half-Heusler TiPdGe by BEEF-vdW => computed E_gap 0.6 eV
SrCu3O4 [P4/mmm, #123] by PBEsol+SOC => computed E_gap 0.0 eV
HgPbCl6 [R-3, #148], same cell size and shape as HgSnCl6 by r²SCAN => average nearest-neighbor distance 2.568 Å, average Pb-site bond length (6 nearest neighbors) 2.554 Å
ReIr5 [Cmmm, #65], under biaxial strain of -1.5% in the (001) plane by r²SCAN (remark: without LO-TO splitting) => highest-frequency Γ mode without LO–TO splitting 217 cm^-1
Ti2Rh2Co3Ni [Fmmm, #69], ε_[001] = +1.2%, uniaxial by rev-vdW-DF2 => computed E_gap 0.0 eV
Pb3CdSnS5 [R3m, #160], ε_[0001] = -0.5%, uniaxial by MS-B86bl => computed E_gap 0.5 eV
Nb4MoAl [P4/mmm, #123] by LDA => cell volume per atom 16 A^3/atom
K2TlTaSe4 [I-42m] by r²SCAN+D3(BJ)-ATM => E_form -1.1 eV per atom
RbLiCdO2 [C2/m, #12] by GGA-PBEsol (remark: without LO-TO splitting) => highest-frequency Γ mode without LO–TO splitting 498 cm^-1
ordered Ga0.6Al0.4As0.2P0.8 [Imm2, #44] by HSE (remark: doubtful) => electron effective mass m* 0.34 m_e
ordered Mg0.5Hg0.5Se [P2_1/m, #11] by PET-MAD-S 1.6 (machine-learned potential) => E_form -0.8 eV per atom
TaPd2P2 [P-3m1, #164] by HSE => elastic constant C33 219.4 GPa, elastic constant C44 51.85 GPa, νH 0.373, polycrystalline longitudinal elastic wave velocity vl 5.032 km/s, S-wave velocity of the polycrystalline material 2.264 km/s, Debye temperature from elastic wave velocities 304.2 K
HfRu2P2 [I4/mmm, #139] by HSE => cell volume per atom 14 A^3/atom
HfReSn2S8 [C2/m, #12] by HSE => computed E_gap 0.0 eV
ordered Mg0.4Zn0.6S0.2Te0.8 [R3m, #160], under biaxial strain of +1.5% in the (11-20) plane by GGA-PBEsol (remark: without LO-TO splitting) => highest-frequency Γ mode without LO–TO splitting 344 cm^-1
ordered Ga0.25Al0.75N [R3m, #160], under biaxial strain of +1% in the (0001) plane by r²SCAN => length of lattice vector a 3.144 Å, length of lattice vector c 30.40 Å, density 3.958 g cm⁻³, average nearest-neighbor distance 1.899 Å, d_min(Ga–first shell) 1.939 Å, distance from Ga to its farthest first-shell neighbor 1.963 Å